First-principles data

| crystal | space group | system | theory | remark | formation enthalpy [eV] |
|---|---|---|---|---|---|
| SrRhNiGa2 | I-4m2 | neutral C interstitial, 25-atom cell, from the pure elements | SOGGA | doubtful: it includes the strain energy of another functional's geometry | 1.90 |
| Ni4AgAl5 | P4/mmm | neutral Ag vacancy, 40-atom cell, from the pure elements | MS0 | doubtful: it includes the strain energy of another functional's geometry | 0.81 |
| AuSrF₄ | #140 | point defect Auᵢ⁰, 24-atom supercell, elemental reference states | vdW-DF3-opt1 | doubtful: it includes the strain energy of another functional's geometry | 1.52 |
| NiCoCuS₄ | #74 | point defect Cu_Ni⁰, 28-atom supercell, elemental reference states | OFR2 | doubtful: it includes the strain energy of another functional's geometry | 1.24 |
| ScTiMn4 | F-43m | neutral Sc-on-Ti antisite, 24-atom cell, from the pure elements | r²SCAN+rVV10 | doubtful | 0.78 |
| SrAu10Zn2 | P-1 | neutral Au vacancy (14-fold site), 26-atom cell, from the pure elements | r2SCAN meta-GGA | - | 0.43 |
| MgCu3Zn9 | P-1 | neutral Mg-on-Zn antisite (14-fold site), 26-atom cell, from the pure elements | AM05 | doubtful: it includes the strain energy of another functional's geometry | -0.04 |
| Sn₃Y₁₀As₃ | #189 | point defect Hᵢ⁰, 32-atom supercell, elemental reference states | DFT-LDA | doubtful: it includes the strain energy of another functional's geometry | -1.05 |
| ordered In₀.₃₇₅Ga₀.₃₇₅Al₀.₂₅P | #81 | point defect V_Al⁰ (site 2 of 2), 32-atom supercell, elemental reference states | HSE06 hybrid DFT | doubtful: it includes the strain energy of another functional's geometry | 5.92 |
| ZrNi3Ge2 | P63/mmc | neutral Ni vacancy (7-fold site), 36-atom cell, from the pure elements | DFT (PBEsol) | - | 0.88 |
| In3Al5N6P2 | P3m1 | neutral In interstitial, 64-atom cell, from the pure elements | DFT (PBEsol) | - | 4.46 |
| Ta₂ZrMgO₈ | #3 | point defect V_O⁰ (site 1 of 4), 24-atom supercell, elemental reference states | MACE-MPA-0+D3(BJ) (machine-learned potential) | - | 6.59 |
| Pd₆YCa | #187 | point defect Caᵢ⁰, 24-atom supercell, elemental reference states | optB88-vdW | doubtful: it includes the strain energy of another functional's geometry | 3.48 |
| Mo₃NbAs₆ | #8 | point defect Nb_As⁰ (site 6 of 6), 30-atom supercell, elemental reference states | PET-OMat-S (machine-learned potential) | - | 1.92 |
| Ti3WSi8 | C222 | neutral Si vacancy (next to 5 Si, 4 Ti and 1 W), 24-atom cell, from the pure elements | PET-MAD-S 1.6 (machine-learned potential) | - | 1.68 |
| Ga5N2P3 | Cm | neutral Ga vacancy (site 4 of 5), 30-atom cell, from the pure elements | r2SCAN meta-GGA | - | 3.98 |
| CuNi₄Y₂As₃ | #115 | point defect Yᵢ⁰, 30-atom supercell, elemental reference states | PET-OMat-S (machine-learned potential) | - | 3.15 |
| FeYC | #131 | point defect V_C⁰, 24-atom supercell, elemental reference states | r²SCAN+rVV10 | - | 1.46 |
| Pd₅LaCaAs₂ | #123 | point defect Pdᵢ⁰, 36-atom supercell, elemental reference states | PET-OMAD-S (machine-learned potential) | - | 1.60 |
| CaCu2Bi2O4Se2 | I4/mmm | neutral Bi vacancy, 33-atom cell, from the pure elements | r²SCAN+D3(BJ) | - | 8.20 |
| Fe2CoPt3Ni2 | Pmmm | neutral Co-on-Pt antisite (next to 4 Fe, 4 Ni and 4 Pt), 32-atom cell, from the pure elements | MACE-MPA-0 (machine-learned potential) | - | 0.39 |
| Co₂Y₂Mg₃ | #65 | point defect Y_Co⁰, 35-atom supercell, elemental reference states | GAM | doubtful: it includes the strain energy of another functional's geometry | 0.44 |
| Co3Ag2Cu3 | Cm | neutral Cu vacancy (next to 2 Ag, 6 Co and 4 Cu), 24-atom cell, from the pure elements | PET-OMat-S (machine-learned potential) | - | 1.17 |
| Sr2HfPtO6 | C2/m | neutral O vacancy (4-fold site), 30-atom cell, from the pure elements | r2SCAN meta-GGA | - | 3.48 |
| Cr₃V₁₃ | #38 | point defect Hᵢ⁰, supercell size: 32 atoms, chemical potential limit: Cr-rich | DFT (PBEsol) | - | -0.50 |
| Ba2SrPbSe4 | P2/m | neutral Sr-on-Ba antisite (site 1 of 2), 32-atom cell, from the pure elements | r²SCAN+rVV10 | doubtful: it includes the strain energy of another functional's geometry | 0.09 |
| SnTe | #164 | point defect V_Sn⁰, supercell size: 36 atoms, chemical potential limit: Te-rich | PET-MAD-S 1.6 (machine-learned potential) | - | -0.39 |
| ordered ZnS₀.₅Se₀.₅ | #1 | point defect Zn_Se⁰ (site 2 of 3), 36-atom supercell, elemental reference states | r²SCAN+D4 | doubtful: it includes the strain energy of another functional's geometry | 4.85 |
| Sc₄BBrCl₄ | #12 | point defect Bᵢ⁰, 30-atom supercell, elemental reference states | r2SCAN meta-GGA | - | 1.23 |
| FeCo | #99 | point defect Bᵢ⁰, supercell size: 32 atoms, chemical potential limit: Co-rich | MACE-MPA-0 (machine-learned potential) | - | 1.24 |
| ordered Sn₀.₂₅Ge₀.₇₅O₂ | #10 | point defect V_O⁰ (site 3 of 4), 48-atom supercell, elemental reference states | r2SCAN meta-GGA | - | 5.19 |
| Cs2Li3GaO4 | Ibam | neutral Ga-on-Li antisite (site 1 of 2), 40-atom cell, from the pure elements | mBEEF | doubtful: it includes the strain energy of another functional's geometry | 4.26 |